Calculated properties

At the r2SCAN+rVV10 level, a bilayer of GaSe-type Ga2SSe (S-Ga-Ga-Se from the bottom) on GaS with its upper layer shifted 5/6 of the cell's long diagonal from AbbA AccA stacking (sites lettered from the bottom, anions in capitals, strained to a common lattice, AbbA BaaB is at 1/3) (remark: not checked against measurements) shows a total energy relative to AbbA BaaB stacking of 42.71 meV per unit cell, an interlayer gap Δz between the interfacial atomic planes of 3.548 Å and an electrostatic potential difference (vacuum above minus vacuum below) of 214.6 mV. At the r2SCAN+rVV10 level, a bilayer of GaSe-type GaInS2 (S-Ga-In-S from the bottom) on GaSe-type GaInS2 (S-In-Ga-S from the bottom) in AbbA CbbC stacking (sites lettered from the bottom, anions in capitals) (remark: not checked against measurements) shows a total energy relative to AbbA BaaB stacking of 1.51 meV per unit cell, an interlayer gap Δz between the interfacial atomic planes of 3.091 Å, an ω_shear (rigid layers) of 16.4 cm^-1 and a layer-breathing phonon frequency with the layers treated as rigid of 26.7 cm^-1.